{"formula": "bare MgO(100)", "case": "surface Mg atom (bonded to 5 O, and to O of the adsorbate; 0.1 Å above the adsorbate-free surface's top heavy atom) beside intact adsorbed MeOH, coverage 0.71 per nm²", "xc": "r2SCAN ΔSCF on r2SCAN+rVV10 geometries", "remark": "its calibration, in a metal, may not carry over", "binding energy Eb of the magnesium 2p3/2 level with respect to the vacuum level of the surface without adsorbates (calibrated to one measured line) [eV]": 53.73}